DFT results

According to r2SCAN, Rb₄H₂ClBr [P2/m] (P = 6 GPa) has a lowest ω_opt(Γ) (< 0 if imaginary) of 23.10 cm⁻¹.
At the r2SCAN+D4 level, Li₂AlInSe₄ [I4̄] shows a lowest ω_opt(Γ) (< 0 if imaginary) of 71.45 cm⁻¹, a direction-averaged optical dielectric constant of 4.997, a zero-frequency electronic refractive index (directional average) of 2.235 and a n_e − n_o of 0.061.